formula	space group	case	method	workfunction [eV]
TiW4	Fmmm	(010) surface, 6.7 Å film	DFT-PBEsol	4.9
FeYAsS(100) surface	P4/nmm, No. 129	8.9-Å-thick slab	DFT-PBE	4.5